| Crystal | Symmetry | Method | Compression modulus [GPa] |
|---|---|---|---|
| Ni$_{8}$Ru | I4/mmm | r²SCAN+rVV10 | 229 |
| LiSc$_{4}$O$_{5}$ | I4/m | r²SCAN+rVV10 | 180 |
| TbNiGa$_{4}$ | Cmcm | DFT (r2SCAN) | 99 |
| Mn$_{2}$FeSn$_{3}$ | Cmmm | DFT (r2SCAN) | 74 |